Computed values

DFT-r2SCAN predicts that ErB₂C₂ (No. 127) has a B0 of 193 GPa. DFT-r2SCAN gives intermetallic Gd₂RuCd (No. 123) a B0 of 71 GPa. DFT-r2SCAN predicts that chromium nitride (Cr₃N₂) (No. 167) has a B0 of 182 GPa. DFT-r2SCAN predicts that Ge₂Te₃ (No. 162) has a B0 of 22 GPa. DFT-r2SCAN predicts that rubidium silver sulfide (RbAgS₃) (No. 15) has a B0 of 16 GPa. r2SCAN+rVV10 predicts that mercury molybdenum nitride (HgMoN₂) (No. 194) has a B0 of 213 GPa. r2SCAN+rVV10 predicts that Pd4GeSb (Pnma) has a B0 of 128 GPa. r2SCAN+rVV10 predicts that I₃Br (No. 2) has a B0 of 10 GPa.